Formula; Symmetry; Functional; Result
Pb3ZrHf2O9; Amm2; DFT-PBEsol; "volumetric mass density 9.418 g/cm³; nearest-neighbor distance averaged over all atoms 2.097 Å; unit-cell parameter a 4.109 Å; b 17.50 Å; c-axis length 5.952 Å; average distance from Hf to its 5 nearest neighbors 2.064 Å"
Pt6Se5STe6; P31m; r2SCAN+D3(BJ); V/N 22.2 A^3/atom